{"compound": "rhombohedral Co3NiSb12", "space_group": "R-3", "method": "DFT-r2SCAN", "remark": "metallic, and in good metals electrons carry most of the heat", "B/G": 1.54, "speed of longitudinal sound waves [km/s]": 4.68, "shear-wave speed cs [km/s]": 2.76, "average speed of sound [km/s]": 3.06, "ΘD [K]": 318, "minimal lattice thermal conductivity (k_min) [W/(m·K)]": 0.69}
{"compound": "hexagonal ErCuAl", "space_group": "P-62m", "method": "DFT-r2SCAN", "remark": "metallic, and in good metals electrons carry most of the heat", "B/G": 1.99, "speed of longitudinal sound waves [km/s]": 4.48, "shear-wave speed cs [km/s]": 2.46, "average speed of sound [km/s]": 2.74, "ΘD [K]": 309, "minimal lattice thermal conductivity (k_min) [W/(m·K)]": 0.75}